Simulation summary

- tetragonal MgLaCu2Al [I-4m2]: TM DOS near E_F (about ±0.2 eV) 0.814 states/eV per atom
- orthorhombic Ti2VSi2Ge [Cmmm], (0 1 0) slab, 10.7 Å thin film: DFT-PBEsol DOS near E_F (about ±0.2 eV) 0.637 states/eV per atom
- orthorhombic YHfNi2Al4 [Amm2]: r2SCAN+rVV10 DOS near E_F (about ±0.2 eV) 0.256 states/eV per atom
- MgAu2Sn [Fm-3m]: DFT-PBEsol DOS near E_F (about ±0.2 eV) 0.283 states/eV per atom, average electron speed at the Fermi level 11.15 10⁵ m/s, elastic tensor component C11 93.68 GPa, elastic tensor component C12 94.16 GPa, elastic tensor component C44 12.76 GPa
- MnNi5 [Cmmm], (010) surface, 10.5 Å film: DFT-HSE06 DOS near E_F (about ±0.2 eV) 0.266 states/eV per atom, spin polarisation in the vicinity of the Fermi level 4.25 %, largest local spin magnetic moment μ_spin 3.853 μ_B
- hexagonal YPtSn [P-62m], (10-10) slab, 12.9 Å thin film: DFT-r2SCAN DOS near E_F (about ±0.2 eV) 0.493 states/eV per atom
- trigonal La6RhCo2 [P-31m], (11-20) slab, 10.4 Å thin film: r2SCAN+rVV10 DOS near E_F (about ±0.2 eV) 0.840 states/eV per atom
- Ni2Al5 [C2/c], (001) surface, 16.5 Å film: DFT-PBEsol DOS near E_F (about ±0.2 eV) 0.386 states/eV per atom
- Pd3AgZn [C2/m], (001) surface, 21.1 Å film: DFT-PBEsol DOS near E_F (about ±0.2 eV) 0.453 states/eV per atom
- tetragonal WPtNi [I4mm], (1 1 0) slab, 5.8 Å thin film: vdW-DF-C09 DOS near E_F (about ±0.2 eV) 0.992 states/eV per atom
- monoclinic TiTa2Nb2 [C2/m]: HISS DOS near E_F (about ±0.2 eV) 1.068 states/eV per atom
- hexagonal TaFeB [P-62m], (10-10) slab, 20.5 Å thin film: vdW-DF2 DOS near E_F (about ±0.2 eV) 0.624 states/eV per atom